With DFT-LDA, we obtain for a bilayer of H-WSTe (Te-W-S from the bottom) on H-WSTe (S-W-Te from the bottom) in AbA CbC stacking (anion positions in capital letters, lowest atomic plane first) (remark: not checked against measurements) an energy measured from that of the AbA BaB registry of 67.17 meV per unit cell, an interlayer distance between facing atomic planes of 3.816 angstrom, an interlayer shear mode frequency in the rigid-layer approximation of 1.5 cm^-1 and a layer-breathing mode (LBM) frequency for rigid layers of 19.9 cm^-1.

Calculations on an In atom (bonded to 5 O; to 6 O without the defect; 2.51 Å from the defect) at an O vacancy (charge +2; the missing O was bonded to 2 In and 1 Ga; nearest metals Ga at 2.0 Å, In at 2.5 Å, In at 3.0 Å, In at 3.2 Å and Ga at 3.4 Å) in non-crystalline In-Ga oxide of metal composition In:Ga = 3:1 with HSE06 on r²SCAN geometries (remark: such values missed their lab check, which had only other elements; a learned potential made the glass; includes a lasting rearrangement of the glass) yield a ¹¹⁵In nuclear quadrupole coupling constant (C_Q) of -295 MHz.

With ωB97M-V/SMD//B3LYP-D4, we obtain for the second transition state in the aqueous acid hydrolysis of the Si-O bond of Si(GeH3)3-OH (a cluster model of SiGe) by H3O⁺ (3 further explicit waters, etchant at 1 mol/L, associative path; at this point: Si-O breaks and H transfer) a WBI of the Si–O bond to the leaving group of 0.16, a net atomic charge of the silicon centre from intrinsic atomic orbitals of 0.51 e and a q_IAO(leaving O) of -0.76 e.

With RPBE on r²SCAN geometries, we obtain for a Sb dopant on a Sc site in Al3Sc (space group Pm-3m, cubic) (chemical-potential range limited by precipitation of the pure elements or by vacancies forming spontaneously, without other compounds as competing phases) (remark: not checked against measurements) a solution energy of Sb under Al-rich conditions, relative to bulk Sb of 2.12 eV and a solution energy of Sb under Sc-rich conditions, relative to bulk Sb of 3.87 eV.

Calculations on the band of the C-C stretch of CH bonded to two C and Hf (mixed with the bend of CH bonded to two C and Hf; the higher in wavenumber of 2 such; 4 modes per cell) at the reacting site after the step O-H* + HfCp2Cl2 → O-Hf(C5H5)2Cl* + HCl on hydroxylated m-HfO2(-111) surface (OH coverage: 2.3 nm⁻² terminal, 2.3 nm⁻² bridging) (simulation cell of 1.3 nm²) with rev-vdW-DF2 (remark: such values missed their lab check in r2SCAN+rVV10; the product may have lower forms) yield an intensity-weighted harmonic frequency ΣI_iω_i/ΣI_i of 1363 cm^-1.

Calculations on an O atom (bonded to 1 In and 2 Ga at 1.83 to 2.08 Å) in amorphous mixed oxide of indium, gallium and zinc in the atomic proportions 1:4:1 (quenched structure 7, no defects) with r²SCAN with semicore states (remark: such values missed their lab check; a learned potential made the glass) yield a C_Q (e²qQ/h) of ¹⁷O of 5.10 MHz.

With r2SCAN meta-GGA, we obtain for an H atom (neighbours Ga at 1.80 Å (which has 4 O), In at 1.96 Å (5 O), In at 2.10 Å (5 O); nearest O at 2.40 and 2.40 Å) at interstitial H (charge -1; as H on metal; nearest metals Ga at 1.8 Å, In at 2.0 Å, In at 2.1 Å, Ga at 3.0 Å and Ga at 3.6 Å) in amorphous In-Ga oxide (In:Ga = 1:2) (remark: such values missed their lab check, which had only other elements; a learned potential made the glass; usually not the lowest form at this charge; the sign means little, as η is near 1) a C_Q(²H) of 0.045 MHz and a quadrupole asymmetry parameter η of 0.93.

With rev-vdW-DF2//r²SCAN+rVV10, we obtain for the reaction CdBr* + F* + SiBr4(g) → CdBr2* + SiFBr3(g) at a top Cd atom (originally bonded to 7 F) on CdF2(111) surface (cell area 1.50 nm²) (remark: not checked against measurements) a ligand uptake energy (negative = exothermic) of -1.39 eV.

Calculations on an In atom (neighbours O at 2.10, 2.10, 2.12, 2.23 and 2.24 Å; nearest metal Zn at 2.98 Å; 2.97 Å from the defect) at an O vacancy (charge +2; the missing O was bonded to 2 In and 2 Zn; nearest metals Zn at 2.2 Å, Zn at 2.7 Å, In at 2.8 Å, In at 3.0 Å and Zn at 3.1 Å) in non-crystalline In-Zn oxide of metal composition In:Zn = 1:2 with r2SCAN meta-GGA (remark: not checked against measurements; a learned potential made the glass; without the cell's charged background, about 0.2 eV higher per unit of positive charge; with the core hole its sign may differ) yield an In 1s BE shift (initial state only) vs. mean In BE of the defect-free film of 0.22 eV and an initial-state contribution to the In 1s binding energy shift, referenced to the same atom with no defect present of 0.34 eV.

Calculations on an Al atom (bonded to 3 O, and to O of the surface) of intact adsorbed Al(OiPr)3 on hydroxylated α-Al2O3(0001) surface with 15.3 bridging OH groups per nm² (0.73 nm⁻² coverage) with PBEsol ΔSCF on r²SCAN+rVV10 geometries (remark: its lab check passed, but had no case like this) yield an Al 2p3/2 binding energy shift relative to the substrate peak of 0.81 eV.

Calculations on an O vacancy (charge 0; 6.3 Å into the amorphous InGaZnO4 from the interface; nearest its centre are Ga at 1.5 Å, In at 1.9 Å and O at 2.6 Å) in a stack of amorphous HfO2 on amorphous InGaZnO4 with PBEsol on HSE06 geometries (remark: atoms' shifts narrowly missed their lab check; one small model of the interface; includes a wider rearrangement of the stack) yield an initial-state O 1s BE with the defect minus that without it, for one atom 3.3 Å from the defect center of -0.08 eV, an initial-state Zn 2p BE with the defect minus that without it, for one atom 3.3 Å from the defect center of -0.15 eV, an initial-state Zn 2p BE with the defect minus that without it, for one atom 3.4 Å from the defect center of -0.15 eV, an initial-state O 1s BE with the defect minus that without it, for one atom 3.5 Å from the defect center of -0.18 eV and an initial-state Zn 2p BE with the defect minus that without it, for one atom 3.5 Å from the defect center of -0.14 eV.

Calculations on an O atom (of a hydroxyl; neighbours Ga at 2.08 Å (which has 6 O), Zn at 2.08 Å (3 O), Ga at 2.18 Å (5 O); H at 0.997 Å; 1.0 Å from the defect) at interstitial H (charge -1; as a hydroxyl; nearest metals Zn at 2.2 Å, Ga at 2.6 Å, Ga at 2.7 Å, Ga at 2.8 Å and Ga at 2.9 Å) in amorphous Ga-Zn oxide (Ga:Zn = 5:1) with HSE06 on r²SCAN geometries (remark: such values missed their lab check; a learned potential made the glass; metals trap two of the electrons; includes a lasting rearrangement of the glass) yield a C_Q (e²qQ/h) of ¹⁷O of -4.39 MHz and a quadrupole asymmetry parameter η of 0.35.

With r2SCAN meta-GGA, we obtain for a Ga atom (bonded to 4 O; 3.48 Å from the defect) at an O vacancy holding one H (charge -1; as H on metal; the missing O was bonded to 3 In and 1 Ga; nearest metals In at 1.9 Å, Ga at 2.1 Å, In at 2.1 Å, In at 2.6 Å and In at 3.3 Å) in amorphous In-Ga oxide (In:Ga = 2:1) (remark: not checked against measurements; a learned potential made the glass; the structure isn't a minimum in HSE06; it may ionize in a larger cell; metals trap two of the electrons, and in HSE06 such forms are almost never as stable as charge +1; without the cell's charged background, about 0.2 eV higher per unit of positive charge; with the core hole its sign may differ) a Ga 1s BE shift (initial state only) vs. mean Ga BE of the defect-free film of 0.18 eV and an initial-state contribution to the Ga 1s binding energy shift, referenced to the same atom with no defect present of 0.10 eV.

With DFT (PBEsol), we obtain for Rh at the Cu/β-Si3N4 coincidence phase boundary, (111) plane of Cu against (0001) plane of β-Si3N4 (Γ = 1/0.50 atoms/nm², 9:1 interface supercell, twisted by 0°, Si3N4 lattice strained -0.3% and -0.3%) (remark: the same calculation in r2SCAN missed its lab check; an idealized interface, with no sites tried inside the Si3N4; the conductor would break within itself first; the fracture surfaces are metastable) a ΔW_sep per solute atom (Rice-Wang), solute on the Cu fracture surface, negative for embrittlement of 0.38 eV.

With r²SCAN+rVV10, we obtain for antipolar o-ZrO2 (Pbca) with 12.5% Ga cation substitution compensated by 3.12% vacancies on the O sublattice (epitaxially strained to the (111) plane of the polar phase at 0% biaxial strain, in its own lowest-energy orientation, single Zr28Ga4O62 SQS) a volume per cation site of 33.38 Å3 and an in-plane film stress, averaged over the two in-plane directions (tensile > 0) of 2.7 GPa.

With r2SCAN meta-GGA, we obtain for AlN in the wurtzite structure with 25% Mg and 25% Hf cation substitution and sequential dopant filling of adjacent basal planes (unstressed, Al24Mg12Hf12N48 simulation cell, polarization switching of 48 f.u. along the lowest unconstrained path identified) (remark: not checked against measurements; its saddle is one of uniform reversal) a polarization switching barrier of 53.8 meV per formula unit.

With RPBE//rev-vdW-DF2, we obtain for the reaction 2 CoCp(CO)2(g) + 9 AlH3(N(CH3)3)(g) → Co2Al9(s) + 9 N(CH3)3(g) + 2 CH3CHCH2(g) + 2 C2H4(g) + 4 CO(g) + 17/2 H2(g) (remark: this method missed its lab check, putting depositions too far uphill) an electronic reaction energy ΔEr of -4.37 eV, a Gibbs free energy of reaction at 200 °C and 1 bar partial pressure of each gas of -13.34 eV, a Gibbs free energy of reaction at 300 °C and 1 bar partial pressure of each gas of -15.21 eV and a Gibbs free energy of reaction at 400 °C and 1 bar partial pressure of each gas of -17.07 eV.

With LAK on r²SCAN geometries, we obtain for an O atom (bonded to 4 In; 3.16 Å from the defect) at interstitial H (charge +1; as a hydroxyl; nearest metals Zn at 2.4 Å, In at 2.5 Å, Zn at 2.5 Å, In at 2.9 Å and Zn at 3.1 Å) in amorphous In-Zn oxide (In:Zn = 2:1) (remark: such values missed their lab check; a learned potential made the glass) a C_Q (e²qQ/h) of ¹⁷O of -1.50 MHz.

Calculations on the gas-phase dissociation Hf(NHMe)(NMe2)3⁺ → Hf(NMe2)3⁺ + NHMe with ωB97M-V//ωB97X-D3(BJ) (remark: not checked against measurements) yield a ΔE_diss(0 K) of 2.63 eV.

With rev-vdW-DF2, we obtain for CH3 adsorbed on Ir(211) precovered with 1.6 (EtCp) per nm² (1.82 nm² cell) (remark: this method missed its lab check on clean surfaces) an adsorption energy E_ads (negative = bound) of -2.60 eV.

Calculations on the insertion W(CH3)6(g) + SiF2(g) → W(SiF2CH3)(CH3)5(g) with PW6B95-D3(BJ)//ωB97X-D3(BJ) (ωB97X-V for some structures) (remark: the same calculation in ωB97M-V missed its lab check on activation energies) yield an enthalpy of the singlet transition state relative to the separated reactants at 298 K of -7.4 kJ mol⁻¹.

Calculations on a Zn atom (bonded to 4 O at 1.97 to 2.06 Å) in amorphous In-Zn oxide (In:Zn = 1:5) (defect-free, quenched sample 6) with r²SCAN with semicore states (remark: such values missed their lab check; a learned potential made the glass) yield a nuclear quadrupole coupling constant C_Q of ⁶⁷Zn of 21.2 MHz.

With ωB97M-V/SMD//B3LYP-D4, we obtain for the aqueous cleavage of the Ge-O bond of Ge(GeH3)3-OH (a cluster model of germanium) by HF2⁻ (with 3 extra explicit water molecules and 1 M etchant, via an associative route) (remark: this method missed its lab check) a Gibbs free energy barrier at 25 °C (largest rise from the reactants or any preceding minimum) of 41.0 kJ mol⁻¹, a common logarithm of the transition-state theory (TST) rate per bond per second in 1 molar etchant at 25 °C of 5.6 and a log10 of the dilute-limit bimolecular TST rate constant per bond in M⁻¹ s⁻¹ at 25 °C of 5.6.

With ωB97M-V/SMD//B3LYP-D4 with no outer waters, we obtain for the aqueous conversion of [Ge(C3H2O4)2(OH)(H2O)]⁻ (octahedral, singlet, ligand bound by 4 carboxyl O) to [Ge(C3H2O4)2(OH)]⁻ (trigonal bipyramidal, singlet, ligand bound by 4 carboxyl O) (balanced by liquid water; ligand, in any protonation state: malonate) (remark: not checked against measurements) a ΔG° at 25 °C of 8.0 kJ mol⁻¹.